Simulation summary

With PBEsol, we obtain for the Ta-Cd-Rh compound Ta4CdRh11 (space group P4/mmm, #123) (middle pair) an electronic DOS in a window of about ±0.4 eV centered on the Fermi energy of 0.591 states/eV per atom.

With PBEsol, we obtain for the (010) face of Mg-Mn-Zn compound MgMnZn6 (space group Amm2, #38) (4.1-Å-thick slab) an electronic DOS in a window of about ±0.2 eV centered on the Fermi energy of 0.463 states/eV per atom and a largest on-site spin moment of 3.209 μB.

Calculations on neutral V_La (8-fold site) in La-In-Ga compound La3In3Ga (space group P-1, #2) (periodic cell with 28 atoms) with r2SCAN yield an average nearest-neighbor outward relaxation at the defect site of 0.015 angstrom and a maximum atomic displacement in the host lattice of 0.352 angstrom.

With r²SCAN-L, we obtain for BC2V6 (space group R-3, #148) a theoretical VBM–CBM gap of 0.0 eV.

With TM, we obtain for Pb_In in In2Se (indium selenide) (space group P63/mmc, #194) (1-in-16 replacement) an electronic DOS in a window of about ±0.4 eV centered on the Fermi energy of 0.378 states/eV per atom.

Calculations on Si_Al (site 2 of 3) in La-Pt-Cu-Al compound La2PtCu3Al4 (space group P-4m2, #115) (1-in-16 replacement) with rev-vdW-DF2 yield an electronic DOS in a window of about ±0.4 eV centered on the Fermi energy of 0.616 states/eV per atom.

With SevenNet-0 (machine-learned potential), we obtain for AgCu2MnSe4 (silver copper manganese selenide) (space group I-42m, #121) a compression modulus of 51 GPa.

With PBEsol, we obtain for the Sc-Pt-Ag compound ScPtAg (space group P4/nmm, #129) an electronic DOS in a window of about ±0.4 eV centered on the Fermi energy of 0.507 states/eV per atom.

Calculations on HfTi2Pt2NiAl3 (space group Amm2) with r2SCAN yield a θ_D from elastic constants of 367.8 K.

Calculations on the (100) surface of Ga2AlN2P (space group Imm2) (5.1 Å film) with GAM yield an E_vac − E_CBM of 3.9 eV.

With HSE06, we obtain for the (11-20) surface of Sc2BiTe (space group R-3m) (4.2 Å film) (remark: doubtful: it includes the strain energy of another functional's geometry) an E_surf of 0.7 J m-2.

With PBEsol, we obtain for a (101)-oriented slab of Rh-Zn compound Rh5Zn (thickness ≈ 10 Å, indexed as {331} in the underlying cubic cell, Co substituted for the outermost Rh) a work function Φ of 4.5 eV.

With LDA, we obtain for Bi2Sb2STe5 (space group Cm) a volume per atom of 31 Å^3/atom.

With LDA, we obtain for sudovikovite (PtSe2) an electronic DOS in a window of about ±0.2 eV centered on the Fermi energy of 0.274 states/eV per atom and a mean Fermi speed of 4.946 10⁵ m/s.

With r2SCAN, we obtain for the (110) face of Hf-Zr-Fe compound Hf3ZrFe4 (space group P4/mmm, #123) (8.8-Å-thick slab) (remark: doubtful) an electronic DOS in a window of about ±0.2 eV centered on the Fermi energy of 0.823 states/eV per atom.

With TM, we obtain for Te_Se (next to 3 W) in TaWS2Se2 (space group R3m, #160) (1-in-8 replacement) (remark: doubtful: the average over energy may be far from the value at the Fermi level itself, and can even change the other way) an electronic DOS in a window of about ±0.4 eV centered on the Fermi energy of 0.355 states/eV per atom.

Calculations on the Yb-Zn-Sn compound YbZnSn (space group P63mc, #186) with optB86b-vdW (remark: doubtful) yield an electronic DOS in a window of about ±0.2 eV centered on the Fermi energy of 0.136 states/eV per atom.

Calculations on neutral Co_S in CoTeS2 (space group R-3m, #166) (vs. pure elements, 28 atoms/cell) with HSE06 (remark: doubtful: it includes the strain energy of another functional's geometry) yield a formation enthalpy of 3.0 eV.

With r2SCAN, we obtain for Sb substituting for Te in ZnGaAlSe3Te (space group P1) (1 in 5) a total spin moment m_s of the cell of 1 μB and a largest on-site spin moment of 0.337 μB.

With MEAM (force field), we obtain for Pt5Al (space group P4/mmm) a VRH shear modulus G of 66.41 GPa, a modulus of elasticity (Hill average) of 184.0 GPa, an elastic stiffness coefficient c11 of 355.4 GPa, an elastic stiffness coefficient c12 of 205.9 GPa, an elastic stiffness coefficient c13 of 237.8 GPa and an elastic stiffness coefficient c33 of 343.0 GPa.

With v2-sregTM, we obtain for the (101) face of Cr-Mn compound Cr3Mn4 (space group I4/mmm, #139) (8.2-Å-thick slab) an electronic DOS in a window of about ±0.2 eV centered on the Fermi energy of 1.264 states/eV per atom.

With HSE06, we obtain for the (010) surface of CdSnZnO3 (space group P21/m) (4.4 Å film) an E_vac − E_CBM of 3.6 eV.

With r2SCAN, we obtain for neutral Sc_Ti in Sr4ScTi3O12 (strontium scandium titanium oxide) (space group Im-3m, #229) (vs. pure elements, 40 atoms/cell) a formation enthalpy of 2.5 eV.

Calculations on Zr3VTe8 (zirconium vanadium telluride) (space group R-3m, #166) with r²SCAN+D3(BJ) yield an electronic DOS in a window of about ±0.4 eV centered on the Fermi energy of 0.384 states/eV per atom.